At the r2SCAN meta-GGA level, the (11-20) surface plane of La3N2S in P-3m1 (5.7 Å thick) shows a work function φ of 2.1 eV.
At the r2SCAN meta-GGA level, a (100) film of MoFePtNi (about 7 Å thick, with Cr for the outermost Fe) (remark: doubtful) shows a work function φ of 4.6 eV.
At the DFT-LDA level, the (11-20) surface plane of Ti4C3Bi in R-3m (7.9 Å thick) shows a work function φ of 4.0 eV.
At the BEEF-vdW level, the (010) surface plane of Pt5Al in Cmmm (11.7 Å thick) shows a work function φ of 5.6 eV.
According to DFT-LDA, the (001) surface plane of VMo4 in C2/m (5.3 Å thick) has a work function φ of 4.1 eV.
At the DFT-LDA level, the (100) surface plane of NbCu2 in I4/mmm (5.4 Å thick) shows a work function φ of 4.6 eV.
At the DFT-LDA level, the (11-20) surface of Zr2GaC in R-3m (9.9 Å film) shows a work function φ of 3.5 eV.
At the r2SCAN meta-GGA level, a (111)-oriented film of YbSn3 (approx. thickness 11 Å, Pb instead of the outermost Sn) shows a work function φ of 3.6 eV.
According to rev-vdW-DF2, a (100)-oriented film of LaIrAl3 (approx. thickness 9 Å, Ga instead of the outermost Al) has a work function φ of 4.0 eV.
According to HSE06 hybrid DFT, the (10-10) surface of AuCrTe2 in R-3m (5.7 Å film) has a work function φ of 5.0 eV.
According to r2SCAN meta-GGA, the (11-20) surface plane of In6Sn in R-3 (14.0 Å thick) has a work function φ of 4.0 eV.
At the DFT (PBEsol) level, the (0001) surface of Rh2NiAl4 in R-3m (6.7 Å film) shows a work function φ of 4.3 eV.
At the DFT (PBEsol) level, the (110) surface plane of Mn3FeNi2 in P4/mmm (4.0 Å thick) shows a work function φ of 4.4 eV.
At the DFT-LDA level, the (11-20) surface plane of Ru2RhCoAl4 in R3m (10.4 Å thick) shows a work function φ of 5.0 eV.
At the vdW-DF-cx level, a (001)-oriented film of SrMgZn (~8 Å thick, indexed on the ordered crystal's axes, outermost Sr replaced by Ba) shows a work function φ of 0.2 eV.
According to DFT (PBEsol), the (010) surface plane of TiNiGe in Pnma (7.4 Å thick) has a work function φ of 4.5 eV.
At the GAM level, arsenic substituting for tellurium in a sheet of Hf2S3Te (substituted fraction x = 1/6) (remark: doubtful) shows a work function φ of 5.4 eV.
At the HSE06 hybrid DFT level, the (100) surface plane of MoPt2 in Immm (5.5 Å thick) shows a work function φ of 5.1 eV.
At the HSE06 hybrid DFT level, the (101) surface plane of PtPd2Al in I4/mcm (8.9 Å thick) shows a work function φ of 4.9 eV.
According to optB86b-vdW, the (010) surface of TaW3 in Immm (4.5 Å film) has a work function φ of 4.8 eV.
At the LAK level, the (010) surface plane of PtPdTe2Se2 in Pc (19.6 Å thick) shows a work function φ of 4.5 eV.
According to DFT-LDA, neutral silicon on the bismuth site in a sheet of SiBiTe3 (30 atoms per supercell) has a work function φ of 5.1 eV.
According to PBEsol+SOC, the (001) surface plane of Ni8Al in I4/mmm (3.5 Å thick) has a work function φ of 5.0 eV.
According to r2SCAN+D3(BJ), the (11-20) surface plane of HfTiPd4Al2 in P-6m2 (10.6 Å thick) has a work function φ of 4.5 eV.